First-principles data

Compound; Space group; Case; Functional; Remark; Result
the gas-phase reaction BF3(CO) → BF3 + CO; -; -; PBE0-D3(BJ); "this method missed its lab check; a ligand is only loosely held"; "BDE_298 7.7 kJ mol⁻¹; reaction entropy at 298 K and 1 bar 107 J/(mol K)"
amorphous multicomponent oxide with In, Ga and Zn cations in a mole ratio of 2:3:1; -; "O atom (bonded to 2 In and 1 Ga; 3.19 Å from the defect) at an O vacancy holding one H (charge -1; as H on metal; the missing O was bonded to 2 In, 1 Ga and 1 Zn; nearest metals In at 1.5 Å, In at 1.8 Å, In at 2.6 Å, In at 2.8 Å and Ga at 3.4 Å)"; r²SCAN; "not checked against measurements; a learned potential made the glass; metals trap two of the electrons, and in HSE06 such forms are almost never as stable as charge +1; without the cell's charged background, about 0.2 eV higher per unit of positive charge; with the core hole its sign may differ"; "initial-state chemical shift of the O 1s binding energy from its mean in the defect-free film 0.25 eV; initial-state chemical shift of the O 1s XPS binding energy from the same atom's defect-free value 0.18 eV"
antipolar Pbca ZrO2 (100) slab in vacuum (6 cation layers); -; hkl in the 10.1 × 5.3 × 5.1 Å cell setting, 1 NH3/27 Å² adsorbed on each face; one-shot HSE06 on r2SCAN+rVV10 orbitals and geometries; not checked against measurements; "γ_surf (mean of both faces, relative to the crystal and free NH3 at 0 K) 0.99 J/m^2; E_rel w.r.t. monoclinic P21/c bulk and NH3(g) at 0 K 329.1 meV per cation; ΔE_bulk of the parent phase relative to the m-phase (P21/c) 54.5 meV per cation; [E(slab + n NH3) − E(bare slab) − n E(NH3)]/n -1.284 eV"
Mo; Im-3m, no. 229; Cd_Mo at the unstable stacking fault along the 1/2[1-11] slip path on (110); r²SCAN; -; "Bader charge on Cd at the site closest to the fault plane -0.27 e; nearest-neighbor distance of Cd on the site nearest the fault plane 2.792 Å; cadmium Bader net charge away from the fault (bulk-like site) -0.25 e; shortest interatomic distance to Cd at a site far from the fault 2.801 Å; relaxation volume far from the fault 3.0 Å³"
O vacancy with an extra NH near the interface between amorphous InGaZnO4 and its amorphous SiO2 overlayer (structural model 2); -; 1.7 Å into the a-SiO2 from interface 1; HSE06; "one site in one model; the passivant doesn't stay bonded at the defect"; integrated spin density in charge state +4 0.00 μ_B
step in which surface-bound Al(CH3CH(CH2)CH3)2 and TiCl4 react to leave Al(CH3CH(CH2)CH3)2Cl and TiCl3 bound to the aluminum-terminated (110) face of gamma-TiAl; -; -; optB88-vdW//rev-vdW-DF2; this method puts whole depositions too far uphill; reaction energy for separately adsorbed reactants and products 0.31 eV
the reaction CH3C(CH)C(CH2)CH3* → CH3C(C)C(CH2)CH3* + H* on Ru(0001); -; -; RPBE//rev-vdW-DF2; -; activation energy from the adsorbed reactant 0.25 eV
hydroxylated monoclinic HfO2(001), with 7.6 bridging OH per nm²; -; reaction O-H* + HfCl4 → O-HfCl3* + HCl (first ligand exchange), 1.06 nm² cell; RPBE//r2SCAN+rVV10; not checked against measurements; "energy of adsorption before reaction, with negative values for bound states -0.53 eV; energy of the separated products relative to the separated reactants 0.13 eV; E(separated products, best site found) − E(separated reactants) -0.58 eV; reaction energy from separated reactants to adsorbed products, before desorption 0.35 eV; energy cost of desorbing the gaseous product from the surface -0.21 eV"
interstitial O in a stack of amorphous Al2O3 between Mo(110) electrodes with 6.2 more O per nm²; -; 1.4 Å from the electrode's outer plane at interface 1, 8.9×10¹³ per cm²; HSE06; "one site in one model; the defect moves or rebonds away from this site; not checked against measurements"; E_f at the electrode's EF (O2 molecule reference) -4.48 eV
β-Ga2O3; -; interstitial hydrogen next to interstitial hydrogen (H_i–H_i), q = 0; r²SCAN; -; "net Bader charge of one oxygen atom located 2.0 Å from the centre of the defect -1.30 e; average Bader charge of 2 Ga atoms 2.0 Å from the defect center 1.92 e; average Bader charge of 2 O atoms 2.2 Å from the defect center -1.30 e; average Bader charge of 2 O atoms 2.3 Å from the defect center -1.31 e; net Bader charge of one oxygen atom located 2.4 Å from the centre of the defect -1.29 e; average Bader charge of 3 Ga atoms 2.8 Å from the defect center 1.99 e"
amorphous In-Ga-Zn oxide (In:Ga:Zn = 10:1:1); -; "In atom (bonded to 5 O; 3.89 Å from the defect) at an O vacancy (charge +2; the missing O was bonded to 4 In; nearest metals In at 2.2 Å, In at 2.5 Å, In at 2.6 Å, In at 2.6 Å and In at 3.7 Å)"; HSE06 on r2SCAN geometries; "such values missed their lab check, which had only other elements; a learned potential made the glass"; ¹¹⁵In C_Q -88 MHz
HCl adsorbed on Rh(111) precovered with 6.0 Cl per nm²; -; 1.01 nm² cell; r2SCAN+rVV10//rev-vdW-DF2; "the same calculation in rev-vdW-DF2 missed its lab check on clean surfaces; the slab's lower magnetic state isn't used"; "chemisorption or physisorption energy (negative if bound) -0.61 eV; change in adsorption energy relative to the clean surface (positive = weaker binding) -0.17 eV"
a-InGaZnO4 (low density, 4.75 g/cc); -; O atom (bonded to 1 In, 1 Ga and 1 Zn at 1.85 to 2.12 Å), pristine, quenched model 4; HSE06 on r2SCAN geometries; "such values missed their lab check; a learned potential made the glass"; ¹⁷O C_Q 6.06 MHz
In2PdSr; Cmcm, no. 63; r²SCAN geometry, a < c < b setting; HSE06 + Boltzmann transport with a constant mean free path; not checked against measurements; "orbital magnetoresistance with the field perpendicular to the current (three-axis average, field × mean free path = 100 T nm) 2.8 %; orbital magnetoresistance with the field perpendicular to the current (three-axis average, field × mean free path = 1000 T nm) 50 %; orbital LMR at B × MFP = 100 T nm (mean of three axes) 0.83 %; orbital LMR at B × MFP = 1000 T nm (mean of three axes) 17 %"
bare (010) surface of NiSi (space group Pnma, b < a and b < c); -; "Al atom (in AlCl2; bonded to 2 Cl, and to 2 Si of the surface) of reacted AlMeCl2 (split into AlCl2 (on Ni and Si) and CH3 (on Si)), surface coverage 0.89 nm⁻²"; RPBE ΔSCF on r2SCAN+rVV10 geometries; "its lab check passed, but had no case like this; the thin slab distorts; the surface is metastable, as it has a lower form; its calibration, in a metal, may not carry over; other products may be lower"; Al 2p3/2 XPS peak position on a Fermi-referenced binding-energy scale calibrated with one measured line 73.08 eV
gas-phase reaction ScCl3(CO) → ScCl3 + CO; -; -; r2SCAN-D4//PBE0-D3(BJ); not checked against measurements; BDE_298 68.5 kJ mol⁻¹
TlPd5As; P4/mmm, no. 123; DFT-r2SCAN optimised crystal structure; r2SCAN with spin–orbit coupling; -; "product of bulk resistivity and electron mean free path for current along a, with constant mean free path 39.7 ×10⁻¹⁶ Ω m²; ρλ along the c axis at constant λ 26.1 ×10⁻¹⁶ Ω m²; product of bulk resistivity and electron mean free path ρ0λ (constant λ, conductivity averaged over directions) 33.8 ×10⁻¹⁶ Ω m²"
gas-phase dissociative ionization e⁻ + Zn(dmae)2 → Zn(dmae)⁺ + dmae + 2 e⁻; -; dmae: 2-dimethylaminoethoxo; r2SCAN-D4//ωB97X-D3(BJ); not checked against measurements; 0 K thermochemical threshold energy 10.54 eV
bare W(110); -; "reaction MoF6 → MoF5* + F* at a full inhibitor layer of trimethoxy(propyl)silane (bound by Si(nPr)(OMe)3 → SiC5H13O2* + CH2O* + ½ H2; 2.0 per nm²), less one molecule per cell,, 1.48 nm² cell, gas at 10 Pa"; transition-state theory on optB88-vdW//r2SCAN+rVV10; "not checked against measurements; from a constrained structure, not a true saddle; other bonds change too; the reference layer relaxed to a lower form; with estimated vibrations"; base-10 logarithm of the unimolecular rate constant from the adsorbed state in s⁻¹ at 400 °C 12.5
single gas-phase pair of neutral Ni and Mo atoms; -; lowest-energy state found, with respect to the isolated atoms; scalar-relativistic LDA; not checked against measurements; "interaction energy ΔE_int at 0.25 Å 11843.3 eV; interaction energy ΔE_int at 0.3 Å 7585.2 eV; interaction energy ΔE_int at 0.35 Å 5083.8 eV; interaction energy ΔE_int at 0.4 Å 3533.0 eV; interaction energy ΔE_int at 0.45 Å 2512.3 eV; interaction energy ΔE_int at 0.5 Å 1837.0 eV"
the second intermediate in the aqueous cleavage of the Ge-O bond of Ge(OH)3-OGe(OH)3 (a cluster model of GeO2) by two HF; -; "3 further explicit waters, etchant at 1 mol/L, its parts already together, associative path; at this point: adduct"; B3LYP-D4/C-PCM; -; "d(Ge–O) for the bond to the leaving group 1.963 Å; length of the new Ge-F bond 1.843 Å; angle subtended at the central atom by the added group and the leaving group 179 °"
P-3m1 Pt2Al3(01-12) roughened by a half-monolayer strip of its own atoms between two straight steps; -; about 17.9 Å between adjacent steps, 151 Å² simulation cell area; PBEsol + Boltzmann transport; the same calculation in r2SCAN missed its lab check on pure metals; "drift-momentum loss fraction 1 − p on electron scattering (specular = 0) 0.564; resistivity increase due to surface scattering times film thickness, per surface, for thick films, averaged over the direction of current flow 16.12 μΩ cm nm; surface-scattering resistivity × thickness per surface of a thick film, for transport along the steps in the [2-1-10] direction 3.27 μΩ cm nm; per-surface coefficient of the 1/thickness term in thick-film resistivity along [01-1-1], across the steps 29.01 μΩ cm nm"
TiN; Fm-3m; O on N's site at the top of the slip by 1/2[1-10] on (110); RPBE on r2SCAN geometries; not checked against measurements; segregation energy at the site closest to the fault plane (negative = bound) -0.373 eV
gas-phase reaction H2O + SiH(NH2)3 → H2 + Si(OH)(NH2)3; -; "second reactant: a molecular model of a hydride on nitride; surface modeled: silicon nitride"; ωB97X-D3(BJ); -; "H-H distance (new bond in the first product) 0.76 Å; H-H Mayer bond order (new bond in the first product) 1.00; distance between the newly bonded Si and O atoms in the second product 1.65 Å; Mayer bond order (MBO) of the newly formed Si–O bond in the second product 1.21; charge on the silicon centre in the second product by Hirshfeld partitioning 0.48 e"